hexagonal SrIn2 [No. 194], cell and coordinates from the r²SCAN meta-GGA / r²SCAN+SOC + Boltzmann transport with a constant relaxation time (remark: the same calculation in r2SCAN missed its lab check on Hall coefficients for a constant mean free path; the mean Hall coefficient's sign depends on the scattering that is assumed; may not be converged; so anisotropic that a polycrystal's value can lie far from the mean) / ordinary weak-field Hall coefficient at 295 K (negative if electron-like) (field along a) 45.5 ×10⁻¹⁰ m³/C / ordinary weak-field Hall coefficient at 295 K (negative if electron-like) (field along c) -30.8 ×10⁻¹⁰ m³/C / ordinary weak-field Hall coefficient at 295 K (negative if electron-like) (averaged over directions) 20.0 ×10⁻¹⁰ m³/C